crystal, space group, functional, mean Bader charge on titanium atoms [e], mean Bader charge on vanadium atoms [e], mean Bader charge on platinum atoms [e]
TiV2Pt, P42/mmc, DFT (r2SCAN), 1.09, 0.68, -2.44